crystal & symmetry & system & theory & remark & result \\
\hline
wurtzite GaN & P63mc & Fe on Ga's site next to a vacancy of N, charge +3, spin 5/2, about C3v symmetry, nucleus: N with 1 Fe at 1.90 Å and 3 Ga at 1.94 to 2.00 Å, 1.9 Å from the atom with the most spin, mean of 3 alike & r²SCAN on HSE06 geometries & - & ¹⁴N quadrupole coupling constant e²qQ/h -0.82 MHz; local spin population from Voronoi analysis 0.217 electrons \\
m-HfO$_2$ (111) slab in vacuum (P21/c, 5 cation layers) & - & under +1.5% biaxial strain, clean surfaces & one-shot HSE06 on r²SCAN+rVV10 orbitals and geometries & not checked against measurements & γ$_{surf}$ (mean of both faces, relative to the equally strained crystal) 1.42 J m⁻²; energy relative to the unstrained bulk monoclinic (P21/c) phase 453.1 meV per cation; E$_{rel}$ of the parent bulk at equal strain (ref. unstrained bulk m-phase, P21/c) 11.1 meV per cation \\
HfRhSn & P-62m & r2SCAN structure & PBEsol & - & ballistic-limit conductance per cross-sectional area, current crossing the (0001) plane 0.488 ×10¹⁵ S/m²; ballistic-limit conductance per cross-sectional area, current crossing the (10$\bar{1}$0) plane 0.0762 ×10¹⁵ S/m²; ballistic-limit conductance per cross-sectional area, current crossing the (11$\bar{2}$0) plane 0.0749 ×10¹⁵ S/m²; ballistic-limit conductance per cross-sectional area, current crossing the (10$\bar{1}$1) plane 0.426 ×10¹⁵ S/m² \\
4H-silicon carbide & - & $\mathrm{Ga_{Si}}$ center, 4H polytype, charge 0, spin 1/2, on the hexagonal site of Si, about C1 symmetry, nucleus: C with 4 Si at 1.89 to 1.90 Å, 6.05 Å from the atom with the most spin & PBEsol on HSE06 geometries & - & A$_{iso}$(¹³C) 3.11 MHz; ¹³C anisotropic hyperfine parameter b (A∥ = a + 2b) 5.10 MHz; local spin population from Voronoi analysis 0.046 electrons \\
near-interfacial V_O with a neighboring 2 O → 2 N substitution in the a-SiO$_2$/a-InGaZnO$_4$ stack (model 2) & - & within non-crystalline InGaZnO$_4$, 1.2 Å from interface no. 1 & HSE06 & one site in one model & M$_{tot}$ (spin) for charge state +3 1 μ_B; maximum on-site spin moment from Hirshfeld partitioning, on N, charge state +3 0.63 μ_B \\
PH3 adsorbed on Si-terminated CoSi2(111) & - & - & rev-vdW-DF2 & - & zero-point energy change on adsorption (ΔZPE) 0.11 eV; adsorbate net charge from Bader charge analysis 0.11 e; change in work function due to adsorption of one adsorbate per 1.12 nm² -0.53 eV; wavenumber of the stiffest harmonic adsorbate mode 2293 cm^-1 \\
Ti-substituted InGaZnO$_4$ (R3m, 25% of the Zn sublattice, 3.1×10²¹ cm⁻³) & - & Ga and Zn ordered into separate layers, periodic impurities in the neutral charge state, lattice vectors from r2SCAN before doping, SOC off & r2SCAN & not checked against measurements; dopant states pin the Fermi level, so the carrier count is an estimate; the valence band edge is ill-defined & dopant-induced shift ΔE of the lowest-lying sublevel of the majority-spin valence-band edge -2.036 eV; spectral weight of the lowest level of the split valence band edge (majority spin) 8 %; ΔE$_{VBM}$ (doped − undoped, 2nd-lowest sublevel, maj. spin) -1.017 eV; spectral weight of the next-to-lowest majority-spin level formed by the splitting of the top of the valence band 14 %; shift on doping of the third-lowest level into which the valence band edge splits (majority spin) -0.874 eV; spectral weight of the third-lowest level into which the valence band edge splits (majority spin) 10 % \\
amorphous mixed oxide of indium, gallium and zinc in the atomic proportions 1:3:6 & - & O atom (bonded to 1 Ga and 2 Zn; 3.82 Å from the defect) at an O vacancy (charge 0; the missing O was bonded to 1 Ga and 2 Zn; nearest metals Ga at 1.5 Å, Zn at 1.6 Å, Zn at 2.6 Å, Ga at 2.9 Å and Zn at 3.7 Å) & HSE06 on r²SCAN geometries & such values missed their lab check; a learned potential made the glass; includes a lasting rearrangement of the glass & ¹⁷O quadrupolar coupling constant C_Q 4.72 MHz \\
bare β-Si3N4(0001) & - & surface Si atom (bonded to 3 N, and to O of the adsorbate; 0.2 Å below the adsorbate-free surface's top heavy atom) beside reacted H2O (split into OH (on Si) and H (on N)), coverage 0.67 per nm² & r²SCAN on r²SCAN+rVV10 geometries & the surface is metastable, as it has a lower form; other products may be lower & ground-state partial charge on Si from Bader analysis 3.12 e; Q$_{Bader}$ of Si (final state, incl. core-hole charge) 3.15 e \\
polar o-HfO$_2$ with 9.38% of the cations replaced by Pb and 4.69% of the O sites left vacant as compensation & - & zero pressure, one Hf$_{29}$Pb$_3$O$_{61}$ SQS & r²SCAN+rVV10 & - & volume per cation 33.78 Å3; avg. polar displacement of anions vs. ideal fluorite lattice sites 0.277 Å \\
monoclinic ZrO$_2$($\bar{1}$11), hydroxylated (4.5 bridging OH per nm²) & - & reaction MoCl5 → MoCl4* + Cl* at a full inhibitor layer of trimethoxy(propyl)silane (bound by Si(nPr)(OMe)3 + H* → SiC5H13O2* + CH4O; 2.3 per nm²), cell footprint 1.33 nm², gas pressure set to 10 Pa & transition-state theory on HSE06-D3(BJ)//r²SCAN+rVV10 & not checked against measurements; a higher saddle may lie on the way; a surface atom is drawn up, over an unknown barrier; from a constrained structure, not a true saddle; other bonds change too; with estimated vibrations & log10(net TOF / s⁻¹) at 250 °C, without competing reactions -21.7; log10(net TOF / s⁻¹) at 400 °C, without competing reactions -17.0; log10(net TOF / s⁻¹) at 550 °C, without competing reactions -14.0 \\
isolated neutral Y–W diatomic system & - & lowest electronic state found, unrestricted calculation & scalar-relativistic Hartree-Fock & unlike r2SCAN's & excess of α over β electrons at an interatomic distance of 0.35 Å 5; excess of α over β electrons at an interatomic distance of 1.6 Å 3; excess of α over β electrons at an interatomic distance of 1.8 Å 3; excess of α over β electrons at an interatomic distance of 2.2 Å 5 \\